Task: estimate the WC result for hexagonal MnTaGe [P$\bar{6}$2m].
Answer: density of states within about 0.2 eV of the Fermi level 0.582 states/eV per atom, spin polarisation near the Fermi level 34.32 % and largest spin moment on one atom 0.708 μB

Task: estimate the DFT-LDA result for rhombohedral CrNb$_{2}$TiN$_{4}$ [R3m].
Answer: magnetic moment 0.24 μB per atom

Q: What does vdW-DF3-opt2 give for hexagonal Kr [P6$_{3}$/mmc]?
A: The electron effective mass is 0.45 electron masses.
Measurements on Kr (solid, Fm-3m) find an electron mass of 0.5 m_e (from Wannier series of methyl iodide impurity, impurity absorption spectra).

Task: estimate the GGA-PBEsol result for cubic InCuPdTa [F$\bar{4}$3m] (remark: without LO-TO splitting).
Answer: highest zone-center phonon 172 cm⁻¹

Task: estimate the r²SCAN result for Mg2TaO3 [P-3m1].
Answer: volume 9.7 Å³ per atom

Q: What does GFN1-xTB (tight binding) give for tetragonal B$_{4}$P$_{3}$As [I$\bar{4}$2m] (-3% uniaxial strain along [001])?
A: The energy relative to the unstrained cell is 8.756 meV/atom and the uniaxial stress, positive in tension is -7.547 GPa.

Q: What does SevenNet-0 (machine-learned potential) give for rhombohedral Pb$_{4}$S$_{2}$SeTe [R3m] (R3m order with 10% unlike pairs)?
A: The shear modulus (Hill average) is 20.25 GPa, the Young's modulus (Hill average) is 52.63 GPa, the highest zone-centre vibration of the computed cell is 217.8 cm⁻¹, the energy relative to the R-3m order with 40% unlike pairs is 2.101 meV/atom, the Poisson's ratio (Hill average) is 0.299 and the longitudinal speed of sound in a polycrystal is 3.039 km/s.

Task: estimate the RPA@r2SCAN result for rhombohedral IrTeBr [R3m] (remark: doubtful: it includes the strain energy of another functional's geometry).
Answer: formation energy -0.32 eV per atom

Q: What does DD-r2SCANH give for tetradymite-type Bi$_{2}$Te$_{2}$Se [R$\bar{3}$m] (+1.5% uniaxial strain along [1-100], other dimensions held)?
A: The calculated band gap is 0.63 eV.
Experiment gives unstrained Bi2Te2Se (R-3m) a band gap of 0.3 eV.

Q: What does PET-OMat-S (machine-learned potential) give for trigonal Mg$_{5}$CdSe$_{6}$ [P3m1]?
A: The volume is 27.5 Å³ per atom.

Q: What does DFT-LDA give for tetragonal AlLaO [P4/nmm] (+2% biaxial strain in the (001) plane)?
A: The density of states within about 0.2 eV of the Fermi level is 0.559 states/eV per atom.

Task: estimate the HSE result for RuCu4Al5 [C2/m].
Answer: formation energy -0.30 eV per atom

Q: What does PET-OMat-S (machine-learned potential) give for tetragonal Al$_{2}$WTi$_{3}$ [P4/mmm]?
A: The shear modulus (Hill average) is 59.48 GPa, the Young's modulus (Hill average) is 154.3 GPa, the elastic constant C11 is 179.1 GPa, the elastic constant C12 is 125.5 GPa, the elastic constant C13 is 94.59 GPa and the elastic constant C33 is 162.3 GPa.

Q: What does HSE12s give for HfIr [P4/mmm]?
A: The volume is 16.9 Å³ per atom.

Q: What does vdW-DF2 give for tetragonal TaFeLaBaO$_{6}$ [I$\bar{4}$]?
A: The density of states within about 0.2 eV of the Fermi level is 0.444 states/eV per atom, the spin polarisation near the Fermi level is -100 % and the largest spin moment on one atom is 3.537 μB.

Task: estimate the HLE17 result for trigonal MnBa$_{3}$Sb$_{2}$O$_{6}$ [P$\bar{3}$m1] (at 9 GPa).
Answer: density of states within about 0.4 eV of the Fermi level 0.192 states/eV per atom, spin polarisation near the Fermi level 19.03 % and largest spin moment on one atom 4.480 μB

Q: What does r²SCAN give for U2OsC2 [I4/mmm] (+1.2% biaxial strain in the (001) plane) (remark: doubtful)?
A: The lowest optical phonon at the zone centre (negative if imaginary) is 94.44 cm⁻¹.

Task: estimate the GGA-PBEsol result for tetragonal Co$_{8}$Fe [I4/mmm] (-1% uniaxial strain along [110]).
Answer: magnetic moment 1.70 μB per atom

Task: estimate the MACE-MPA-0 (machine-learned potential) result for Al4Ir3RhCo2 [Amm2].
Answer: bulk modulus 208 GPa

Q: What does HISS give for tetragonal TiCrV$_{2}$ [P4/mmm]?
A: The volume is 13.2 Å³ per atom.

Task: estimate the DFT-LDA result for triclinic C$_{10}$H$_{4}$N$_{2}$S$_{2}$ [P$\bar{1}$] (+1% biaxial strain in the (010) plane, other dimensions held).
Answer: electron effective mass 2.41 electron masses

Task: estimate the r²SCAN result for cubic Pb$_{3}$P$_{4}$ [P$\bar{4}$3m].
Answer: calculated smallest direct gap 0.248 eV

Q: What does HSE give for Cu2SnTe3 [Cc] (-3% uniaxial strain along [001]) (remark: doubtful)?
A: The calculated smallest direct gap is 0.243 eV.

Q: What does GGA-PBEsol give for MgHg2ZnSe4 [Ama2]?
A: The density is 6.319 g/cm³, the mean distance to the nearest neighbour is 2.530 Å, the lattice constant a is 8.399 Å, the lattice constant b is 8.417 Å and the lattice constant c is 12.00 Å.